crystal; space group; case; functional; remark; highest zone-center phonon frequency [cm-1]
B2 nickel monoaluminide; Pm-3m, #221; -; DFT-LDA; without LO-TO splitting; 317
ordered W0.5Mo0.5; Cmme, #67; biaxially strained by +1% in the (010) plane; DFT (PBE); without LO-TO splitting; 240
Bi2CaMg2; P-3m1, #164; -; DFT (PBEsol); without LO-TO splitting; 234
NiPdSi4; R-3m, #166; -; PET-OMat-S (machine-learned potential); "doubtful: it relaxed to a cell whose proportions differ from the given one's by over 8%; without LO-TO splitting"; 336